Computed values

At the HSEsol level, ordered InAs₀.₁₂₅P₀.₂₅Sb₀.₆₂₅ (Cm, no. 8) (remark: doubtful: it includes the strain energy of another functional's geometry) shows an In₈P₃Sb₅–In₈As₃Sb₅ mixing energy (Cm endmembers as reference) of 0.209 meV per atom.